Q: What does r²SCAN give for Zn2SnO4 (P4122) with 6.25% of the Zn sites occupied by Ce (1.5×10²¹ cm⁻³) (ordered array of neutral impurities, 4 nearest-neighbor O, pure host's r2SCAN lattice, local symmetry 2, spin-orbit coupling neglected) (remark: not checked against measurements)?
A: The mean energy of the minority-spin Ce f level in the conduction band (above the valence band edge) is 5.02 eV, the bottom of the minority-spin Ce f level in the conduction band (above the valence band edge) is 4.77 eV, the top of the minority-spin Ce f level in the conduction band (above the valence band edge) is 5.25 eV, the filling of the minority-spin Ce f level in the conduction band is 0.0 % and the share on Ce of the minority-spin Ce f level in the conduction band is 85 %.